Calculations on an H atom (neighbours In at 1.90 Å (which has 5 O), In at 1.92 Å (5 O); nearest O at 2.67 and 2.75 Å) at interstitial H (charge -1; as H on metal; nearest metals In at 1.9 Å, In at 1.9 Å, Ga at 3.2 Å, Ga at 3.2 Å and Zn at 3.3 Å) in InGaZnO4 in a low-density amorphous state at 4.75 g/cm³ with LAK on r2SCAN geometries (remark: such values missed their lab check, which had only other elements; a learned potential made the glass; usually not the lowest form at this charge; includes a lasting rearrangement of the glass) yield a ²H quadrupole coupling constant C_Q of 0.061 MHz and an EFG asymmetry parameter η of 0.20.